First-principles data

When lithium gallate [P4/mmm] (uniaxial [001] strain of -0.8%) is calculated with HSE06@PBE, the theoretical VBM–CBM gap is 3.4 eV. In experiments on unstrained LiGaO2 (Pna21), the band gap is 5.2 eV.
We ran HSEsol on W2TeO9 [Cm] (remark: doubtful: it includes the strain energy of another functional's geometry) and found that its energy difference ΔE with respect to the Cmmm ordered configuration is -16.26 meV atom⁻¹.
When molybdenum [Im-3m] is calculated with DFT (PBEsol), the incompressibility is 281 GPa. Experiment gives Mo (Im-3m) a bulk modulus of 272.5 GPa (bcc).
We ran DFT (PBE) on HfCoNiSi2 [I-4m2] (uniaxial [001] strain of +3%) and found that its V/N is 14 Å3/atom.